Calculated properties

We ran rev-vdW-DF2 on atomic phosphorus overlayer on the rhodium (100) surface (surface cell area 1.16 nm²) (remark: a forced packing, past saturation) and found that its average formation energy per adsorbate with respect to PH$_3$ and H$_2$ gases, 14.6 adsorbates/nm² is -1.38 eV and its average formation energy per adsorbate with respect to PH$_3$ and H$_2$ gases, 16.3 adsorbates/nm² is -1.15 eV.
We ran r2SCAN ΔSCF on r2SCAN+rVV10 geometries on a Ta atom (bonded to 5 Cl, and to 3 W of the surface) of intact adsorbed TaCl5 on adsorbate-free W (110) facet (areal coverage of 0.88 per square nanometer) (remark: its lab check passed, but had no case like this; partly dissociated, with a bond stretched by over 18%; its calibration, in a metal, may not carry over; at best metastable, as a reacted form is lower; less sure for a transition metal in a compound) and found that its Ta 4f7/2 core-level binding energy relative to E$_F$ (calibrated against one experimental peak) is 23.85 eV.
We ran PBEsol on H diffusion along the Σ5 (210)[001] symmetric tilt grain boundary in fcc Ir (remark: the same calculation in r2SCAN missed its lab check) and found that its diffusion activation energy along [001], including any defect formation is 0.52 eV, its diffusion activation energy along [1$\bar{2}$0], including any defect formation is 0.60 eV, its activation energy in the easiest direction minus the bulk value is 0.09 eV and its segregation-corrected activation energy difference, Q$_{gb}$ + E$_{seg}$ − Q$_{bulk}$ (easiest direction) is -0.79 eV.
We ran r2SCAN on a regular As-As bond with added H and F near the interface of Al2O3 on As-terminated In0.5Ga0.5As(001) (distance from interface 1 1.2 Å, within In$_{0.5}$Ga$_{0.5}$As, upper (001) face ending in As and adjoining Al$_2$O$_3$) (remark: one site in one model; one charge is only metastable; the defect moves or rebonds away from this site; includes a wider rearrangement of the stack; the same calculation in HSE06 missed its lab check) and found that its ε(+2/+1) − E$_{VBM}$, In$_{0.5}$Ga$_{0.5}$As is 0.49 eV.
When gaseous P2H4 (name: diphosphane) is calculated with G0W0@ωB97X-D3(BJ)//ωB97X-D3(BJ), the binding energy of occupied level 1, counted from the highest, with levels of like energy grouped is 9.8 eV, the binding energy of occupied level 2, counted from the highest, with levels of like energy grouped is 10.3 eV, the binding energy of occupied level 3, counted from the highest, with levels of like energy grouped is 12.5 eV, the binding energy of occupied level 4, counted from the highest, with levels of like energy grouped is 14.1 eV and the binding energy of occupied level 5, counted from the highest, with levels of like energy grouped is 19.1 eV.
We ran r2SCAN on the complex formed by F incorporated on the S sublattice and N incorporated on the S sublattice in 2H-molybdenum disulfide (space group P6$_3$/mmc, no. 194) (2H polytype, at the measured lattice, charge 0, C3v symmetry, atom: the defect's F, with 3 Mo and 1 N as neighbours) and found that its Einstein frequency along the stiffest axis (all other atoms fixed) is 409 cm^-1, its middle principal Einstein frequency of the atom with the rest of the lattice held fixed is 212 cm^-1 and its Einstein wavenumber along the softest principal axis (all other atoms fixed) is 210 cm^-1.
When Pd incorporated on the C sublattice in tungsten carbide (space group P$\bar{6}$m2, no. 187) is calculated with r2SCAN, the net Bader charge of palladium is -0.66 e, the magnetic moment on the Pd atom is 0 Bohr magnetons, the relaxation volume ΔV$_{rel}$ is 14.0 Å^3, the closest Pd-W contact is 2.38 angstrom and the closest Pd-C contact is 2.82 angstrom.
When an O atom (bonded to 1 In, 1 Ga and 1 Zn; 2.65 Å from the defect) at an O vacancy holding one H (charge +1; as H on metal; the missing O was bonded to 2 In, 1 Ga and 1 Zn; nearest metals Ga at 1.6 Å, Zn at 2.1 Å, In at 2.4 Å, In at 2.5 Å and Ga at 3.2 Å) in amorphous In-Ga-Zn-O (In:Ga:Zn = 4:1:1) is calculated with HSE06 on r2SCAN geometries (remark: such values missed their lab check; a learned potential made the glass), the ¹⁷O QCC (C_Q) is 6.09 MHz.
We ran r2SCAN on r2SCAN+rVV10 geometries on the reaction Si-H + HCl → Si-Cl + H2 of one molecule with one Si-H bond in hydrogenated amorphous silicon carbonitride (SiCN:H) with 21% H (modelled as Si46N32C26H28) (at one 1.5 Å bond picked as typical, with the attacked Si bonded to H at 1.50, C at 1.78, C at 1.82 and C at 1.97 Å, and the leaving H to 1 Si) (remark: barely checked against measurements; the glass is a bond-switching model; other bonds change too; this glass's gap and easiest reactions may be those of defects; probably about 0.2 eV too low, to judge by coupled cluster on molecules) and found that its saddle-point energy (isolated molecule + pristine glass taken as zero) is 1.21 eV and its activation energy relative to the molecule's lowest-energy state next to the bond is 1.44 eV.
We ran r2SCAN on the complex formed by C incorporated on the N sublattice and an interstitial H atom in β-silicon nitride (space group P6$_3$/m, no. 176) (N site, CN = 3 (Si), d$_{avg}$ = 1.74 Å, M = 1 μB (q = -1), 0 μB (q = -2), metastable at q = -2) (remark: one charge is never the lowest (negative U); the pair isn't bound at some charges; such values missed their lab check) and found that its Franck–Condon energy E$_{FC}$ in final charge state -1, from the ground-state geometry of initial charge state -2 is 1.89 eV, its Huang–Rhys factor S for relaxation in charge state -1 from the geometry of charge state -2 is 40, its 1D effective phonon energy ħΩ, charge -1, -1/-2 CCD is 44 meV, its 1D effective phonon energy ħΩ, charge -2, -1/-2 CCD is 51 meV and its emission FWHM at 0 K for hole capture in charge state -2 is 0.78 eV.
We ran PBEsol on r2SCAN geometries on Ga on Ru's site in amorphous Ru70Ta30 (mean over sites) (remark: the same calculation in r2SCAN missed its lab check; a learned potential made the glass; sites were chosen for an easy hop of the host's atom) and found that its activation energy of the vacancy hop relative to that of Ru itself (difference in barriers minus vacancy binding) is -0.51 eV.
We ran HSE06 on the complex formed by Zr incorporated on the Al sublattice and Zr incorporated on the Al sublattice in α-alumina (charge +1, spin 1/2, about D3 symmetry, nucleus: Al with 6 O at 1.81 to 2.00 Å, 2.93 Å from the atom with the most spin, mean of 6 alike) and found that its quadrupole coupling constant C$_Q$(²⁷Al) is 2.56 MHz, its quadrupole asymmetry parameter is 0.68, its net spin within the atom's Voronoi cell is 0.001 electrons and its atomic d spin population ρ$_d$ (PAW sphere) is 0.001 electrons.
We ran ωB97X-D3(BJ) on the protonolysis reaction TaBr$_4$F(g) + HF(g) → TaBr$_3$F$_2$(g) + HBr(g) and found that its entropy of reaction at 298 K and 1 bar is 1.2 J/(mol K) and its ΔZPE of reaction is -4.8 kJ/mol.
When vacancy-mediated Rh diffusion in tantalum carbide (space group Fm$\bar{3}$m, no. 225) (replacing carbon, with a carbon-site vacancy as its partner) is calculated with PBEsol on r2SCAN geometries (remark: the same calculation in r2SCAN missed its lab check), the activation energy of diffusion at a fixed vacancy concentration is 2.91 eV.
When In on P's site in zinc-blende InP (space group F-43m) (charge +2, spin 1, about C3v symmetry, nucleus: P with 4 In at 2.52 to 2.57 Å, 4.3 Å from the atom with the most spin, mean of 6 alike) is calculated with PBEsol on HSE06 geometries (remark: the ground state is unsure), the net spin within the atom's Voronoi cell is 0.062 electrons.
We ran optB88-vdW//rev-vdW-DF2 on the step CH$_3$OH* → CH$_2$OH* + H* on hfac-precovered Ru(0001) (1.3 hfac/nm²) (1.59 nm² cell, hfac: hexafluoroacetylacetonate) (remark: the same calculation in rev-vdW-DF2 missed its lab check on clean surfaces' barriers) and found that its activation energy (E$_a$) relative to the adsorbed reactant state is 0.88 eV and its reverse activation energy relative to the separately adsorbed products is 0.89 eV.
When the transition state for the oxidative addition reaction Ni(CO)$_3$ + H$_2$S → NiH(SH)(CO)$_3$ in the gas phase (on the singlet potential energy surface) is calculated with ωB97X-D3(BJ), the absolute frequency of the imaginary mode is 329 cm^-1 and the Hirshfeld charge of the first reactant fragment is 0.30 e.
When Ti–N bond cleavage in Ti(OH)$_3$-NHTi(OH)$_3$ (a cluster model of an oxidized titanium nitride surface) by H$_3$PO$_4$ in aqueous solution (pathway with the entering group first bound to the metal, at 1 M etchant with 3 more explicit waters) is calculated with ωB97M-V/SMD//B3LYP-D4 (remark: this method missed its lab check; includes the metal's uptake of water; the metal may hold too few waters; forms with a further bridge, which can be much lower, were left out), the G(reactant complex) − G(separated reactants) at 25 °C is -47.2 kJ/mol, the Gibbs energy of activation Δ‡G for TS1 measured from the isolated reactants (formation of the Ti-O bond, 25 °C) is -35.4 kJ/mol, the Gibbs energy with respect to the infinitely separated reactants of the intermediate with the bond intact and a new group other than water coordinated to the metal at 25 °C is -82.3 kJ/mol and the G$_{rel}$ of the product complex (25 °C, reference: infinitely separated reactants) is -122.0 kJ/mol.
When Nb incorporated on the Ge sublattice in alpha-germanium selenide is calculated with r2SCAN+rVV10 with HSE06 band edges (remark: less sure for a partly filled d or f shell), the (0/+) charge transition level above the VBM is 0.45 eV and the (0/+) charge transition level below the CBM is 0.91 eV.
When C incorporated on the Se sublattice in cristobalite-like germanium diselenide (space group I$\bar{4}$2d, no. 122) is calculated with r2SCAN+rVV10 with HSE06 band edges (remark: a charge may not be stable), the (+/2+) charge transition level above the VBM is 0.14 eV and the (+/2+) charge transition level below the CBM is 2.23 eV.
When vacancy-mediated Y diffusion in Ni$_2$Al$_3$ (space group P$\bar{3}$m1, no. 164) (replacing aluminum, with an aluminum-site vacancy as its partner) is calculated with optB86b-vdW on r2SCAN geometries (remark: not checked against measurements; activation energies built on it missed their lab check), the in-plane migration barrier, (001) plane is 2.35 eV, the upper-bound activation energy for migration in three dimensions is 2.70 eV and the highest saddle-point energy for solute jumps, relative to the most stable solute–vacancy pair is 2.35 eV.
When V_O + S near the interface of a-HfO$_2$ on a-InGaZnO$_4$ (in the amorphous HfO$_2$, 0.0 Å away from interface 1) is calculated with HISS (remark: one site in one model; a metastable level in HSE06; includes a wider rearrangement of the stack; the same calculation in HSE06 missed its lab check), the thermodynamic charge-state transition energy (+3/+2) measured from the valence band top of amorphous InGaZnO$_4$ is 1.91 eV.
When an O atom (bonded to 2 In and 1 Ga; to 1 In, 1 Ga and 1 Zn without the defect; 1.93 Å from the defect) at an O vacancy (charge +2; the missing O was bonded to 1 In and 2 Ga; nearest metals In at 1.8 Å, Ga at 2.2 Å, Ga at 2.5 Å, In at 3.2 Å and Ga at 3.5 Å) in amorphous In-Ga-Zn-O (In:Ga:Zn = 1:4:1) is calculated with LAK on r2SCAN geometries (remark: such values missed their lab check; a learned potential made the glass; includes a lasting rearrangement of the glass), the ¹⁷O QCC (C_Q) is 6.53 MHz.
We ran r2SCAN on the complex formed by Si incorporated on the Al sublattice and Te incorporated on the As sublattice in zinc-blende aluminum arsenide (charge 0, C3v symmetry, local vibrational mode: the 3rd highest of 3, in a phonon gap) and found that its kinetic energy distribution (KED) fraction for the Si atom in the defect is 0.59, its fraction of the mode's kinetic energy on an As atom 2.41 Å from the defect's Si (largest fraction among 3 such atoms) is 0.07, its fraction of the mode's kinetic energy on an As atom 2.41 Å from the defect's Si (2nd largest fraction among 3 such atoms) is 0.07, its mode kinetic energy fraction on As at 2.41 Å from the defect Si atom (3rd highest value among 3 such neighbors) is 0.07 and its angular deviation from ⟨111⟩ of the motion of the silicon atom in the defect is 0 deg.
We ran r2SCAN molecular dynamics on one impact of a neutral 25 eV O atom on adsorbate-free TiN(100) (normal impact, 0.1 Å off the highest Ti site, straight-line path 0.10 Å from an Ti 0.2 Å beneath the top and 0.10 Å from an N 2.2 Å beneath the top, slab temperature 0 K, depth zero at the host's top atom, positive beneath and negative above it) (remark: the pseudopotentials make the closest collision's repulsion too high; one trajectory, not a mean) and found that its slab kinetic energy at 0.5 fs is 0.00 eV, its slab kinetic energy at 4.1 fs is 0.03 eV, its slab kinetic energy at 7.6 fs is 0.22 eV, its slab kinetic energy at 11 fs is 0.35 eV, its slab kinetic energy at 13 fs is 2.28 eV and its slab kinetic energy at 18.4 fs is 14.75 eV.
When Sn on Ge's site next to a vacancy of Si in zinc-blende SiGe (space group F-43m) (an ordered alloy, in its lowest form at each charge) is calculated with DD-r2SCAN (remark: the spin is unsure; not checked against measurements), the V$_{rel}$ (q = 0) is -9.6 Å^3, the rate of change of formation energy with (001) in-plane biaxial tensile strain at charge 0 is 68 meV/%, the strain derivative of the defect formation energy for uniaxial stress along [110] (tensile strain positive), charge state 0, minimum over defect orientations is -23 meV/% and the strain derivative of the defect formation energy for uniaxial stress along [110] (tensile strain positive), charge state 0, maximum over defect orientations is 88 meV/%.
When the band of the bend of NH bonded to Mo and Si (the lower in wavenumber of 2 such; one mode per cell) at the reacting site after the step N-H* + MoO2Cl2 → N-MoO2Cl* + HCl on Si(100)-(2×1) with 0.5 ML NH$_2$ and 0.5 ML H (one of each on every dimer, NH$_2$ all on one side of the row) (cell area 1.2 nm²) is calculated with rev-vdW-DF2 (remark: not checked against measurements; the product may have lower forms), the absolute IR intensity A per cell (E-field perpendicular to the surface) is 2.5 km/mol.
When the complex formed by Hf incorporated on the Si sublattice and an interstitial F atom in alpha-quartz silica (μ$_{tot}$(q = +1) = 0 μB, μ$_{tot}$(q = 0) = 1 μB, q = 0 in a metastable atomic configuration) is calculated with HISS (remark: it has rearranged away from the named sites; the same atoms are lower as another defect; a lower electronic state was found; the carrier changes its orbital on the way; one vibration describes it poorly; such barriers missed their lab check, and real ones can be far lower), the height of the crossing point above the initial-state minimum in the configuration coordinate diagram, hole capture at q = 0 is 1.14 eV.
We ran HSE06 on the complex formed by F incorporated on the O sublattice and an interstitial H atom in cubic yttrium oxide (charge -1, spin 1/2, about C1 symmetry, nucleus: Y with 6 O at 2.25 to 2.37 Å, 3.74 Å from the atom with the most spin) (remark: hardly checked against measurements for such a metal; the orbital term is left out, and may be large; the isotropic part lacks core polarization) and found that its A$_{iso}$(⁸⁹Y) is -21.5 MHz and its axial component b of the ⁸⁹Y hyperfine tensor (where A∥ = a + 2b) is -2.75 MHz.
When an interstitial F atom in ferroelectric lithium niobate is calculated with r2SCAN (remark: the spin is unsure; a lower state may be missing), the number of unpaired electrons in the +5 charge state is 0.0, the number of unpaired electrons in the +4 charge state is 1 and the number of unpaired electrons in the -1 charge state is 0.0.
We ran G0W0@ωB97X-D3(BJ)//ωB97X-D3(BJ) on gaseous GeCl(OH)2 (name: chlorodihydroxogermanium) (remark: not checked against measurements) and found that its binding energy of occupied level 13, counted from the highest, with levels of like energy grouped is 16.7 eV, its binding energy of occupied level 14, counted from the highest, with levels of like energy grouped is 19.4 eV, its binding energy of occupied level 15, counted from the highest, with levels of like energy grouped is 25.2 eV, its binding energy of occupied level 16, counted from the highest, with levels of like energy grouped is 31.3 eV and its binding energy of occupied level 17, counted from the highest, with levels of like energy grouped is 31.8 eV.
We ran DD-RSH-CAM on La incorporated on the Al sublattice in InAl$_3$P$_4$ (space group P$\bar{4}$3m, no. 215) (ordered alloy) (remark: less sure for a partly filled d or f shell) and found that its (0/+) charge transition level above the VBM is 0.15 eV and its (0/+) charge transition level below the CBM is 2.40 eV.